DFT results

| crystal | symmetry | method | magnetic moment [Bohr magnetons per atom] |
|---|---|---|---|
| SnMnNa2P | #129 | r2SCAN meta-GGA | 0.00 |